Au3K2, slab cut parallel to the (100) plane, ~7 Å thick
functional: PBEsol
vacuum work function: 3.22 eV

Li, slab cut parallel to the (110) plane, ~7 Å thick
functional: PBE
vacuum work function: 3.34 eV

orthorhombic Cu2GeSe3 in Imm2, (010) slab, d_slab = 17.8 Å
functional: PBEsol
vacuum work function: 4.47 eV

Ni2V, slab cut parallel to the (001) plane, approx. thickness 8 Å, Ag instead of the outermost Ni
functional: PBEsol
vacuum work function: 4.49 eV

MoW2Si6 in C222, (001) slab, d_slab = 13.2 Å
functional: r2SCAN+rVV10
vacuum work function: 4.27 eV

CuPtZr2, slab cut parallel to the (110) plane, approx. thickness 9 Å, Li instead of the outermost Cu
functional: PBEsol
vacuum work function: 3.86 eV

Ti2Ag, (001) film, about 12 Å thick
functional: PBE
vacuum work function: 4.03 eV

Ti3ZrN4 in C2/m, (010) slab, d_slab = 6.1 Å
functional: r2SCAN+D3(BJ)
vacuum work function: 2.99 eV